Simulation summary

W5TaAl2 [P-4m2]
functional: WC
density of states within about 0.2 eV of the Fermi level: 0.308 states/eV per atom

Ba2GeI6 [R-3m]
functional: DSH
remark: doubtful: the k-mesh, or the interpolation on it, may be too coarse
calculated band gap: 3.5 eV